DFT results

Formula  Symmetry  System  Theory  Remark  Surface energy γ [J/m2]
orthorhombic B2 Sc1 Ta1 (100) surface  Pmn2_1  film 9.4 angstroms in thickness  PBE  doubtful: it includes the strain energy of another functional's geometry  2.57
trigonal C3 Ge1 Pb3 Sn1 (11-20) surface  P3m1  film 5.9 angstroms in thickness  PBEsol  -  0.22